{"compound": "In₂Ga₂P₃Sb", "space_group": "R3m", "method": "PET-OMAD-S (machine-learned potential)", "heat of formation [eV/atom]": -0.19}
{"compound": "Ga₂Te₂S₃", "space_group": "C2/m", "method": "SevenNet-0+D3(BJ) (machine-learned potential)", "heat of formation [eV/atom]": -0.36}
{"compound": "HfTi₃S₃Se₅", "space_group": "P3m1", "method": "rVV10", "heat of formation [eV/atom]": -1.26}
{"compound": "Ru7Co", "space_group": "Fm-3m", "method": "HSE06", "heat of formation [eV/atom]": 0.30}